| compound | system | theory | minimum adsorbate–surface O–Mo distance [Å] | minimum adsorbate–surface C–Mo distance [Å] | longest intra-adsorbate O-C bond length [Å] | C–H bond length in the adsorbate [Å] | O–H bond length in the adsorbate [Å] |
|---|---|---|---|---|---|---|---|
| HCOOH adsorbed on the Mo(110) surface precovered with 3.6 × 10^14 PF$_{3}$/cm² | lateral cell area: 1.12 nm² | rev-vdW-DF2 | 2.14 | 2.16 | 1.44 | 1.10 | 0.99 |